hydroxylated monoclinic HfO2(-111) surface (2.3 terminal OH/nm², 2.3 bridging OH/nm²), surface O atom (bonded to Hf, and to Si of the adsorbate; level with the adsorbate-free surface's top heavy atom) beside the adsorbed product of the step O-SiH2(NHtBu)* + H2O → O-SiH2(OH)* + tBuNH2 (earlier: SiH2(NHtBu)2 binds at O-H and loses NHtBu as tBuNH2), coverage 0.76 per nm²
functional: r²SCAN ΔSCF on r²SCAN+rVV10 geometries
remark: its lab check passed, but had no case like this; the product may have lower forms
core-level O 1s binding energy (from the vacuum level of the adsorbate-free surface, calibrated to one measured line): 535.36 eV
core-level O 1s binding-energy shift (relative to the substrate's own line): 0.15 eV
initial-state part of the O 1s shift (relative to the substrate's own line): -0.49 eV
final-state (screening) part of the O 1s shift (relative to the substrate's own line): 0.64 eV

ordinary Si-Si bond close to the interface of SiO2 with Si0.75Ge0.25(001) coherently strained to Si, 1.6 Å into the Si0.75Ge0.25 from interface 1
functional: TASK
remark: one site in one model; one charge is only metastable; the same calculation in HSE06 missed its lab check
transition level above valence band of Si0.75Ge0.25 (+2/+1): -0.76 eV
transition level above valence band of Si0.75Ge0.25 (+2/0): -1.23 eV
transition level above valence band of Si0.75Ge0.25 (+1/0): -1.71 eV

cubic indium(III) arsenide (space group F-43m), Zn_i center, charge +2, no free-carrier scattering, 1e20 defects/cm³
functional: PBEsol (partly with r²SCAN force constants) + T-matrix and Boltzmann transport
remark: the same calculation in r2SCAN missed its lab check on dopants that give free carriers; the defect's scattering is probably a little low; the host's gap nearly or wholly closes in this functional
lattice thermal conductivity at 300 K (free paths limited by boundaries to 20 nm): 2.40 W/(m K)
lattice thermal conductivity at 300 K (free paths limited by boundaries to 100 nm): 4.44 W/(m K)
lattice thermal conductivity at 300 K (free paths limited by boundaries to 1000 nm): 8.09 W/(m K)

amorphous In-Zn-O with In:Zn = 1:5, O atom (neighbours Zn at 1.94 Å (which has 4 O), Zn at 1.95 Å (3 O), Zn at 2.02 Å (4 O), Zn at 2.11 Å (4 O); 3.54 Å from the defect) at an O vacancy holding one H (charge -1; as H on metal; the missing O was bonded to 1 In and 3 Zn; nearest metals Zn at 1.9 Å, Zn at 2.0 Å, Zn at 2.1 Å, In at 2.6 Å and Zn at 3.1 Å)
functional: DFT-r2SCAN
remark: not checked against measurements; a learned potential made the glass; metals trap two of the electrons, and in HSE06 such forms are almost never as stable as charge +1; without the cell's charged background, about 0.2 eV higher per unit of positive charge; with the core hole its sign may differ
initial-state O 1s binding-energy shift (relative to its element's mean in the defect-free film): -0.21 eV
initial-state O 1s binding-energy shift (relative to the same atom without the defect): 0.41 eV

clean anatase TiO2(101), C atom (bonded to 2 H, C and S) of intact adsorbed EtSH, coverage 0.86 per nm²
functional: r²SCAN+rVV10
bond length C-H: 1.09 Å
bond length C-C: 1.52 Å
bond length C-S: 1.83 Å
height above the adsorbate-free surface's top heavy atom: 2.4 Å

amorphous Ga2O3, Ga atom (bonded to 5 O at 1.86 to 1.97 Å), defect-free, quenched sample 8
functional: r²SCAN with semicore states
remark: such values missed their lab check; a learned potential made the glass
quadrupole coupling C_Q of ⁷¹Ga: -19.7 MHz

SiO2 on Si(001) (model 3), Si dangling bond (backed by three Si, a centre of the Pb family) near the interface, 0.9 Å into the Si from interface 1, total charge 0, reaction: Si• + H2 → Si-H + H
functional: LC-ωPBE
remark: one path at one site in one model; the same calculation in HSE06 missed its lab check
reaction energy from separated reactants to separated products: 0.96 eV

amorphous Ga-Zn oxide (Ga:Zn = 1:1), O atom (bonded to 2 Ga and 1 Zn; 4.00 Å from the defect) at an O vacancy holding two H (charge +2; as one H on metal and a hydroxyl; the missing O was bonded to 2 Ga and 1 Zn; nearest metals Ga at 1.8 Å, Zn at 2.2 Å, Ga at 2.9 Å, Zn at 3.1 Å and Ga at 3.2 Å)
functional: DFT-r2SCAN
remark: such values missed their lab check; a learned potential made the glass
quadrupole coupling C_Q of ¹⁷O: 4.65 MHz
field-gradient asymmetry η: 0.86

single adatom of Cu at a step of type A (square microfacet) on Zr(0001)
functional: transition-state theory on PBEsol
remark: the same calculation in r2SCAN+rVV10 missed its lab check on barriers
rate per path of hopping along the step's foot (25 °C): 480000 s⁻¹
rate per path of hopping along the step's foot (100 °C): 1.1e+07 s⁻¹
rate per path of hopping along the step's foot (250 °C): 4.1e+08 s⁻¹
rate per path of hopping along the step's foot (400 °C): 3e+09 s⁻¹

amorphous TiSi2O6, one CH4 molecule, at one cell's lowest site, centred 2.75 Å from the nearest atom of the undisturbed glass, closest contact H to O 2.48 Å, at rest
functional: r²SCAN+rVV10
remark: a learned potential made the glass; bonds of the glass change; counted from a lower form of the glass
harmonic wavenumber of the guest with the glass held still (7th highest mode): 1350 cm-1
harmonic wavenumber of the guest with the glass held still (8th highest mode): 1320 cm-1
harmonic wavenumber of the guest with the glass held still (9th highest mode): 1300 cm-1
harmonic wavenumber of the guest with the glass held still (10th highest mode): 360 cm-1
harmonic wavenumber of the guest with the glass held still (11th highest mode): 300 cm-1
harmonic wavenumber of the guest with the glass held still (12th highest mode): 270 cm-1

uncovered (110) face of tantalum, C atom (in C4F2; bonded to F and 2 C, and to Ta of the surface) of reacted hexafluorobutadiene (split into 4 × F (on Ta) and C4F2 (on Ta)), coverage 0.81 per nm²
functional: r²SCAN on r²SCAN+rVV10 geometries
remark: other products may be lower
Bader charge of C (ground state): 0.38 e
Bader charge of C (with the core hole, counting its charge): -0.64 e
adsorbate's gain of Bader electrons with the core hole (which overstates the charge transfer): 0.97

RuAl(110), Al/Ru-terminated: cyclo[CH2CH2CH2CH2CH2CH]* → cyclo[CH2CH2CH2CH2CHCH]* + H*
functional: r²SCAN+rVV10//rev-vdW-DF2
remark: not checked against measurements; the slab's lower magnetic state isn't used
reaction energy (each species adsorbed separately): -0.50 eV

bare W(100), one impact of a neutral 25 eV He atom, incident along the normal, on a line that passes 1.16 Å from W at the top and 1.63 Å from W at the top, slab at 0 K, at the moment of the greatest force on the projectile
functional: PBEsol on r²SCAN geometries
remark: not checked against measurements; one trajectory, not a mean
potential energy (relative to the slab at rest and the projectile far away): 21.53 eV

MoCl4 adsorbed on Mo(321) precovered with 10.8 H per nm², 1.11 nm² cell
functional: rev-vdW-DF2
remark: an adsorbed state may be short-lived; it may split as it lands
shortest bond from adsorbate Mo to surface Mo: 2.49 Å
shortest bond from adsorbate Cl to surface Mo: 2.44 Å
longest Mo-Cl bond length within the adsorbate: 2.77 Å

interstitial O near the interface of monoclinic ZrO2(001) on amorphous SiO2, 4.1 Å into the amorphous SiO2 from interface 1, bonded to 2 Si at charge 0, bonded to 2 Si at charge -2
functional: TASK
remark: one site in one model; includes a wider rearrangement of the stack; the defect moves or rebonds away from this site; not converged with the cell's size; its depth differs with its charge; the same calculation in HSE06 missed its lab check
effective correlation energy U (charge -1): -1.00 eV

reaction Ru(CH3)Cp(CO)2* → Ru(CH2)Cp(CO)2* + H* on Ru(0001) precovered with 1.9 (Cp) per nm², 1.59 nm² cell
functional: r²SCAN+rVV10//rev-vdW-DF2
remark: the same calculation in rev-vdW-DF2 missed its lab check on clean surfaces' barriers
activation barrier from the adsorbed reactant: 0.55 eV
energy of the transition state relative to the gas-phase reactant: -2.82 eV